InHg₂Y₃ (P4/mmm) by DFT (PBEsol) => D(E) averaged from about 0.4 eV below to about 0.4 eV above EF 0.831 states/eV per atom, highest phonon frequency at q = 0 for the cell used in the calculation 172.5 cm^-1
GaIrCa₂N (P4/mmm) by HISS => D(E) averaged from about 0.4 eV below to about 0.4 eV above EF 0.364 states/eV per atom, highest phonon frequency at q = 0 for the cell used in the calculation 821.8 cm^-1
SnTi₂ZrS₈ (P2/m), -0.75% biaxial strain in the (001) plane by rVV10 => D(E) averaged from about 0.4 eV below to about 0.4 eV above EF 0.161 states/eV per atom, E(ε) − E(0) 1.031 meV per atom, avg. in-plane stress (+ = tension) -1.090 GPa
AgPdSc₂ (Immm) by OFR2 => D(E) averaged from about 0.4 eV below to about 0.4 eV above EF 0.771 states/eV per atom